Computed values

Task: estimate the DFT (r2SCAN) result for the (001) face of tetragonal In3Sr5 [I4/mcm] (remark: on the Sr side of (001), next to Sr).
Answer: energy barrier for dissociating gaseous N2 on the surface (r²SCAN) 0.16 eV, r²SCAN barrier height ΔE‡ for dissociating adsorbed N2 2.08 eV and r2SCAN transition-state energy for N2 dissociation 0.16 eV

Q: What does r²SCAN+U, at the ground state's structure give for rhombohedral gadolinium triiodide [R-3]?
A: The estimated energy of the trivalent cerium 5d state below the bottom of the conduction band is 0.33 eV.

Task: estimate the DFT (r2SCAN) result for Mg5InSb4 [Cm].
Answer: calculated E_g 0.00 eV

Q: What does DFT (r2SCAN) give for the (001) face of monoclinic Hf2N2IBr [P21/m]?
A: The surface energy per unit area is 0.02 J/m2.

Task: estimate the r²SCAN+rVV10 result for tetragonal Ru2MgCa3NaSi2 [P4/nmm].
Answer: B_0 34 GPa

Q: What does r²SCAN+rVV10 give for orthorhombic Sn4CdTe5 [Immm]?
A: The net spin moment is 0.00 μ_B/atom.

Task: estimate the DFT (r2SCAN) result for Y10Ir3Pd27 [I4/m].
Answer: shear modulus μ 63 GPa and elastic modulus (E) 165 GPa

Task: estimate the DFT (r2SCAN) result for hexagonal Co13Y3B2 [P6/mmm].
Answer: cell volume per atom 12.8 Å³/atom

Task: estimate the PET-MAD, anharmonic (SCPH), on a structure that the potential relaxed and DFT didn't result for rhombohedral VSn2La12NaO24 [R3] (temperature: 300).
Answer: lowest static mode wavenumber in the superlattice at room temperature from SCPH using a machine-learned force field 35 1/cm, static-limit frequency of the lowest-lying mode that doubles the unit cell, from SCPH at room temperature with a machine-learned force field 35 1/cm, static-limit frequency of the softest q = 0 optical phonon (if polar) at room temperature from SCPH with a machine-learned force field 49 1/cm, degree of anharmonicity at room temperature with zero-point vibrations included (SCPH, ML potential) 0.28, SCPH phonon free energy at room temperature using a machine learning interatomic potential 9.9 meV per atom and lowest temperature of dynamical stability from SCPH with an MLIP 0.0 K

Task: estimate the DFT (r2SCAN) result for the (212) face of tetragonal Ir2TaTi [P4/mmm].
Answer: surface energy per unit area 2.39 J/m2

Task: estimate the hybrid DFT (HSE06) result for SiC [P42/mnm].
Answer: calculated E_g 2.96 eV
Experiment gives SiC (2H, P63mc) a band gap of 3.3 eV (indirect).

Q: What does hybrid DFT (HSE06) give for orthorhombic Ga2Zn2CaBaO7 [Pna21]?
A: The calculated E_g is 4.04 eV.

Q: What does DFT (r2SCAN) give for triclinic Pt7Ni4 [P-1]?
A: The B_0 is 228 GPa.

Q: What does DFT (r2SCAN) give for Ti3TaO3N [Pmm2]?
A: The B_0 is 246 GPa.

Task: estimate the r²SCAN+rVV10, against HSE06's band edges result for interstitial H (H(i)) in tetragonal AlBeCdCuTe4 [I-4].
Answer: E_C − E_D 1.74 eV, acceptor CTL w.r.t. VBM 0.77 eV, energy separation between the deepest defect level and the nearest band edge 0.77 eV and E_f(H_i⁺, E_F = E_VBM) 1.16 eV

Q: What does DFT (r2SCAN) give for monoclinic Zr5LuLa2S11 [Cm]?
A: The ρ_calc is 5.20 g/cc, the formation energy with respect to competing phases is 46 meV per atom, the atomization energy per atom is 5.91 eV atom⁻¹ and the D(E_F) is 0.37 per eV per atom.